First-principles data

CaC<sub>2</sub>O<sub>4</sub> [Pmna], (100) face, terminated by 2 O, with C beneath, from the bulk band edges; HSE06; ionization potential: 8.30 eV
In<sub>2</sub>W<sub>3</sub>O<sub>12</sub> [Pbcn], (100) face, O-terminated, with O and WO beneath, from the bulk band edges; HSE06; ionization potential: 9.60 eV
Bi2O2Te [I4/mmm], (001) surface, ending in half a plane of Te over Bi, from the bulk band edges; HSE06; ionization potential: 5.00 eV
MgHgZn<sub>2</sub>S<sub>4</sub> [I-42m], (102) face, MgHgZn<sub>2</sub>S<sub>4</sub>-terminated, with MgHgZn<sub>2</sub>S<sub>4</sub> beneath, from the bulk band edges; HSE06; ionization potential: 6.69 eV
Ni<sub>2</sub>Mn<sub>3</sub>O<sub>8</sub> [C2/m], (110) face, O-terminated, with O and Ni beneath, from the bulk band edges; HSE06; ionization potential: 7.50 eV
ordered Hf<sub>0.5</sub>Zr<sub>0.5</sub>O<sub>2</sub> [P-1], (001) face, O-terminated, with O and Zr beneath, from the bulk band edges; r2SCAN; ionization potential: 7.54 eV
Zr<sub>2</sub>FePdBi<sub>2</sub> [I-42d], (001) face, FePd-terminated, with Zr<sub>2</sub>Bi<sub>2</sub> beneath, from the bulk band edges; HSE06; ionization potential: 4.41 eV
MgTiIrAl [F-43m], (100) surface, ending in half a plane of TiAl over MgIr, from the bulk band edges; HSE06; ionization potential: 3.93 eV